First-principles data

BaLaSi4 [P2/m]; PBEsol; E_form -0.51 eV/atom